Calculated properties

formula	space group	case	functional	remark	result
cubic As₄Sn₃	P4̄3m, cubic	electrons in the conduction band	r²SCAN + SOC	The undoped crystal's own electrons and holes change the coefficient by 10 μV/K or more up to 10¹⁸ per cm³ at 900 K, and the second set's often at heavier doping and lower temperature too. Those values hang on the gap, and on giving electrons and holes the same relaxation time. r2SCAN usually makes a gap too narrow. HSE06 gives these bands a gap of 1.09 eV	Seebeck coefficient at 900 K (doping 1e+18 per cm³) -376 μV/K; Seebeck coefficient at 900 K (doping 1e+19 per cm³) -409 μV/K; Seebeck coefficient at 900 K (doping 1e+20 per cm³) -231 μV/K; Seebeck coefficient at 900 K (doping 1e+21 per cm³) -100 μV/K
cubic B₄H₁₆Hf	P4̄3m, cubic	-	r²SCAN+rVV10	has imaginary modes	most imaginary phonon frequency -208 cm-1; highest phonon frequency 2693 cm-1
SrCaZnSbP	Cmc21	electrons	r²SCAN + SOC	The undoped crystal's own electrons and holes change the coefficient by 10 μV/K or more up to 10¹⁹ per cm³ at 600 K and up to 10¹⁹ at 900 K, and the second set's often at heavier doping and lower temperature too. Those values, of which some even have their sign reversed, hang on the gap, and on giving electrons and holes the same relaxation time. r2SCAN usually makes a gap too narrow. HSE06 gives these bands a gap of 0.61 eV	Seebeck coefficient at 900 K (doping 1e+18 per cm³) 86 μV/K; Seebeck coefficient at 900 K (doping 1e+19 per cm³) -84 μV/K; Seebeck coefficient at 900 K (doping 1e+20 per cm³) -209 μV/K; Seebeck coefficient at 900 K (doping 1e+21 per cm³) -63 μV/K
cubic Cl₁₅NiZr₆	Im3̄m, cubic	-	r²SCAN	-	formation energy -2.0 eV/atom